Calculations on tetragonal In2WO6 (#136) with DFT (r2SCAN) yield an electron effective mass of 0.65 m_e.